Compound  Space group  Case  lab value  Method  Result
CdInIO6  P42nm  -  -  HSE06+D3  E_f -0.88 eV atom⁻¹
CdI2  P42/nmc  -  CdI2 (phase not stated): cohesive energy = 1.77 eV per atom; CdI2 (α (C6), P-3m1): density = 5.67 g/cm³  r2SCAN+rVV10  ρ_calc 4.99 g/cm3; atomization energy per atom 2.09 eV atom⁻¹
Y2AsI2  R-3m  -  -  optB86b-vdW  E_f -1.55 eV atom⁻¹
Co2Ni3Zn4  P2/m  -  -  r2SCAN  ρ_calc 8.81 g/cm3; energy above the lowest-energy combination of other phases 69 meV atom⁻¹; atomization energy per atom 3.37 eV atom⁻¹; density of states at the Fermi level 0.50 per eV per atom
HoNi2Si2  I4/mmm  -  -  r2SCAN  E_f -0.88 eV atom⁻¹
KVO3·H2O  Pna21  compare: mixture  -  PBEsol  PBEsol band gap 3.07 eV
LaAlGe  I41md  -  -  r2SCAN  E_f -0.81 eV atom⁻¹
SrRh2  Fd-3m  (111) slab  -  PBE  specific surface energy 1.06 J m⁻²